Sr$_{2}$Sn$_{3}$O$_{8}$ (C2/m) by LDA (remark: doubtful) => hole mass (harmonic mean over directions) 6.189 m_e
Ca3SiS (Imma) by mBJ => hole mass (harmonic mean over directions) 1.097 m_e
BaMnAs$_{2}$O$_{8}$ (C2/m) by PBEsol (remark: not the ground state; doubtful) => hole mass (harmonic mean over directions) 2.565 m_e
MgMn$_{2}$O$_{8}$ (P$\bar{3}$m1), isolated sheet, thickness of 2 layers by rVV10 (remark: doubtful) => hole mass (harmonic mean over directions) 2.130 m_e